Calculations on Li₅In₄(0001) [P3̄m1, No. 164] with r²SCAN yield a r²SCAN adsorption energy E_ads of molecularly adsorbed H₂O of -0.68 eV.